Computed values

[harmonic transition-state theory on r2SCAN+rVV10//rev-vdW-DF2] surface reaction NH2NH_ads → NHNH_ads + H_ads on single-crystal Mo(321) (remark: the same calculation in rev-vdW-DF2 missed its lab check on barriers): log10 of the rate constant of the forward reaction in s⁻¹ at 200 °C = 6.5, log10 of the rate constant of the forward reaction in s⁻¹ at 300 °C = 7.7, log10 of the rate constant of the forward reaction in s⁻¹ at 400 °C = 8.6, common logarithm of the rate constant of the back reaction in s⁻¹ per site, at 300 °C and unit coverages = -1.3
[harmonic transition-state theory on r2SCAN+rVV10//rev-vdW-DF2] SiHBr* → SiH* + Br* on the Si/Ti-terminated C54-TiSi2(131) surface (lattice parameters a < b < c) (remark: the same calculation in rev-vdW-DF2 missed its lab check on barriers): log10 of the rate constant of the forward reaction in s⁻¹ at 200 °C = 11.9, log10 of the rate constant of the forward reaction in s⁻¹ at 300 °C = 12.1, log10 of the rate constant of the forward reaction in s⁻¹ at 400 °C = 12.1, common logarithm of the rate constant of the back reaction in s⁻¹ per site, at 300 °C and unit coverages = 6.9
[harmonic transition-state theory on r2SCAN+rVV10//rev-vdW-DF2] surface reaction CH2C_ads → CHC_ads + H_ads on single-crystal Ru(10-11) (remark: the same calculation in rev-vdW-DF2 missed its lab check on barriers): log10 of the rate constant of the forward reaction in s⁻¹ at 200 °C = 10.4, log10 of the rate constant of the forward reaction in s⁻¹ at 300 °C = 10.9, log10 of the rate constant of the forward reaction in s⁻¹ at 400 °C = 11.2, common logarithm of the rate constant of the back reaction in s⁻¹ per site, at 300 °C and unit coverages = 6.2
[harmonic transition-state theory on optB88-vdW//rev-vdW-DF2] formation of atomic silicon and hexafluoroacetylacetonate from SiOC(CF3)(CHC(CF3)(O)) on Ir(211) (all species adsorbed), hfac: hexafluoroacetylacetonate (remark: the same calculation in rev-vdW-DF2 missed its lab check on barriers): log10 of the rate constant of the forward reaction in s⁻¹ at 200 °C = 1.3, log10 of the rate constant of the forward reaction in s⁻¹ at 300 °C = 3.5, log10 of the rate constant of the forward reaction in s⁻¹ at 400 °C = 5.0, common logarithm of the rate constant of the back reaction in s⁻¹ per site, at 300 °C and unit coverages = 5.4
[harmonic transition-state theory on optB88-vdW//rev-vdW-DF2] surface reaction CH2CHCCH_ads → CHCHCCH_ads + H_ads on single-crystal Rh(211) (remark: the same calculation in rev-vdW-DF2 missed its lab check on barriers): log10 of the rate constant of the forward reaction in s⁻¹ at 200 °C = 8.1, log10 of the rate constant of the forward reaction in s⁻¹ at 300 °C = 9.0, log10 of the rate constant of the forward reaction in s⁻¹ at 400 °C = 9.7, common logarithm of the rate constant of the back reaction in s⁻¹ per site, at 300 °C and unit coverages = 7.9, log10 γ at 300 °C, γ = reaction probability per gas-surface collision = 0.0
[harmonic transition-state theory on optB88-vdW//rev-vdW-DF2] cleavage of hydrogen from surface-bound CH3C(CH3)N, with CH3C(CH2)N and H both staying adsorbed, on TaSi2(10-12) terminated by silicon (remark: the same calculation in rev-vdW-DF2 missed its lab check on barriers): log10 of the rate constant of the forward reaction in s⁻¹ at 200 °C = 1.8, log10 of the rate constant of the forward reaction in s⁻¹ at 300 °C = 3.6, log10 of the rate constant of the forward reaction in s⁻¹ at 400 °C = 4.9
[harmonic transition-state theory on rev-vdW-DF2] the reaction Al(N(CH3)2)(EtCp)* → Al(EtCp)* + N(CH3)2* on Al/Co-terminated CoAl(110) (remark: this method missed its lab check on barriers): log10 of the rate constant of the forward reaction in s⁻¹ at 200 °C = 3.2, log10 of the rate constant of the forward reaction in s⁻¹ at 300 °C = 5.0, log10 of the rate constant of the forward reaction in s⁻¹ at 400 °C = 6.2, common logarithm of the rate constant of the back reaction in s⁻¹ per site, at 300 °C and unit coverages = 6.2
[harmonic transition-state theory on r2SCAN+rVV10//rev-vdW-DF2] surface decomposition of SiHBr2* to SiBr2* + H* on the Si termination of tetragonal-phase MoSi2(112) (remark: the same calculation in rev-vdW-DF2 missed its lab check on barriers): log10 of the rate constant of the forward reaction in s⁻¹ at 200 °C = 5.6, log10 of the rate constant of the forward reaction in s⁻¹ at 300 °C = 6.7, log10 of the rate constant of the forward reaction in s⁻¹ at 400 °C = 7.6, common logarithm of the rate constant of the back reaction in s⁻¹ per site, at 300 °C and unit coverages = 3.7
[harmonic transition-state theory on rev-vdW-DF2] the reaction CoCp(CO)* → Co(CO)* + (Cp)* on Co(0001) (remark: this method missed its lab check on barriers; the saddle has no imaginary mode on a rigid slab; the barrier may be far too high, as the path may not begin at the reactant's lowest pose): log10 of the rate constant of the forward reaction in s⁻¹ at 200 °C = 6.7, log10 of the rate constant of the forward reaction in s⁻¹ at 300 °C = 7.8, log10 of the rate constant of the forward reaction in s⁻¹ at 400 °C = 8.6, common logarithm of the rate constant of the back reaction in s⁻¹ per site, at 300 °C and unit coverages = 10.3
[harmonic transition-state theory on RPBE//rev-vdW-DF2] B–Cl bond scission of BCl* to B* + Cl* over W(110): log10 of the rate constant of the forward reaction in s⁻¹ at 200 °C = 4.8, log10 of the rate constant of the forward reaction in s⁻¹ at 300 °C = 6.0, log10 of the rate constant of the forward reaction in s⁻¹ at 400 °C = 7.0, common logarithm of the rate constant of the back reaction in s⁻¹ per site, at 300 °C and unit coverages = 4.4
[harmonic transition-state theory on RPBE//rev-vdW-DF2] reaction Ni(acac)* → Ni(CH3C(O)CHC(CH2)O)* + H* on Ni/Si-terminated NiSi(111), acac: acetylacetonate (remark: the barrier may be far too high, as the path may not begin at the reactant's lowest pose): log10 of the rate constant of the forward reaction in s⁻¹ at 200 °C = 0.6, log10 of the rate constant of the forward reaction in s⁻¹ at 300 °C = 2.7, log10 of the rate constant of the forward reaction in s⁻¹ at 400 °C = 4.2, common logarithm of the rate constant of the back reaction in s⁻¹ per site, at 300 °C and unit coverages = 0.8
[harmonic transition-state theory on rev-vdW-DF2] transfer of one H atom from adsorbed cyclo[CH2CH2CH2CH2CH] to the surface, giving cyclo[CH2CH2CH2CHCH]*, on the silicon-terminated (111) facet of NiSi2 (remark: this method missed its lab check on barriers): log10 of the rate constant of the forward reaction in s⁻¹ at 200 °C = -1.3, log10 of the rate constant of the forward reaction in s⁻¹ at 300 °C = 1.2, log10 of the rate constant of the forward reaction in s⁻¹ at 400 °C = 3.0, common logarithm of the rate constant of the back reaction in s⁻¹ per site, at 300 °C and unit coverages = 4.4
[harmonic transition-state theory on r2SCAN+rVV10//rev-vdW-DF2] Ti(HCl)NCl2* formation from Ti(NH)Cl3* on N/Ti-terminated TiN(100) (remark: the same calculation in rev-vdW-DF2 missed its lab check on barriers): log10 of the rate constant of the forward reaction in s⁻¹ at 200 °C = -13.8, log10 of the rate constant of the forward reaction in s⁻¹ at 300 °C = -8.9, log10 of the rate constant of the forward reaction in s⁻¹ at 400 °C = -5.4
[harmonic transition-state theory on optB88-vdW//rev-vdW-DF2] dissociation of adsorbed HCl into adsorbed Cl and H on the Ru/Si-terminated (110) surface of CsCl-type RuSi (remark: the same calculation in rev-vdW-DF2 missed its lab check on barriers): log10 of the rate constant of the forward reaction in s⁻¹ at 200 °C = 12.2, log10 of the rate constant of the forward reaction in s⁻¹ at 300 °C = 12.1, log10 of the rate constant of the forward reaction in s⁻¹ at 400 °C = 12.1, common logarithm of the rate constant of the back reaction in s⁻¹ per site, at 300 °C and unit coverages = 6.2, log10 γ at 300 °C, γ = reaction probability per gas-surface collision = -0.4
[harmonic transition-state theory on RPBE//rev-vdW-DF2] the reaction SiF2CH3* → CH3* + SiF2* on Si-terminated NbSi2(10-12): log10 of the rate constant of the forward reaction in s⁻¹ at 200 °C = 1.3, log10 of the rate constant of the forward reaction in s⁻¹ at 300 °C = 3.2, log10 of the rate constant of the forward reaction in s⁻¹ at 400 °C = 4.5, common logarithm of the rate constant of the back reaction in s⁻¹ per site, at 300 °C and unit coverages = 4.6
[harmonic transition-state theory on RPBE//rev-vdW-DF2] surface reaction CH3N(C)CH2CH(CH2)O_ads → CH3N(C)CH2CHCH2_ads + O_ads on single-crystal Ni(111): log10 of the rate constant of the forward reaction in s⁻¹ at 200 °C = 8.7, log10 of the rate constant of the forward reaction in s⁻¹ at 300 °C = 9.5, log10 of the rate constant of the forward reaction in s⁻¹ at 400 °C = 10.1, common logarithm of the rate constant of the back reaction in s⁻¹ per site, at 300 °C and unit coverages = 2.7